First-principles data

We ran r2SCAN-D4//ωB97X-D3(BJ) on the reaction As(CF3)3(g) + e⁻ → As(CF3)2(g) + CF3⁺(g) + 2e⁻ (remark: not checked against measurements) and found that its thermochemical onset at 0 K is 11.58 eV. We ran CCSD(T)//ωB97X-D3(BJ) on the gas-phase dipolar dissociation e⁻ + BiI → Bi⁺ + I⁻ + e⁻ (remark: not checked against measurements; an atom's spin-orbit lowering may be too small) and found that its thermochemical onset at 0 K is 6.29 eV. We ran ωB97M-V//ωB97X-D3(BJ) on the gas-phase ion-pair formation e⁻ + Ru(PhEt)(cod) → Ru(cod)⁻ + PhEt⁺ + e⁻ (PhEt: ethylbenzene, cod: 1,5-cyclooctadiene) (remark: not checked against measurements) and found that its thermochemical onset at 0 K is 11.19 eV. We ran r2SCAN-D4//ωB97X-D3(BJ) on the gas-phase ion-pair formation e⁻ + GeMe2Cl → GeMe2⁺ + Cl⁻ + e⁻ (remark: not checked against measurements) and found that its thermochemical onset at 0 K is 7.51 eV. When the reaction C2F5Cl(g) + e⁻ → CF2Cl(g) + CF3⁺(g) + 2e⁻ (parent molecule: chloropentafluoroethane) is calculated with CCSD(T)//ωB97X-D3(BJ), the thermochemical onset at 0 K is 13.05 eV. We ran PBE0-D3(BJ)//ωB97X-D3(BJ) on the gas-phase electron-impact dissociative ionization e + GeFI3 → GeFI2⁺ + I + 2e (remark: not checked against measurements) and found that its thermochemical onset at 0 K is 10.51 eV. When the gas-phase dissociative electron attachment e⁻ + RhMeCl → RhMe + Cl⁻ is calculated with ωB97M-V//ωB97X-D3(BJ) (remark: not checked against measurements; a ground state's spin is unsure), the thermochemical onset at 0 K is -0.24 eV. We ran B2GP-PLYP-D3(BJ)//ωB97X-D3(BJ) on the gas-phase dissociative ionization e⁻ + BCl(NMe2)2 → B(NMe2)2⁺ + Cl + 2 e⁻ (remark: not checked against measurements) and found that its thermochemical onset at 0 K is 10.00 eV.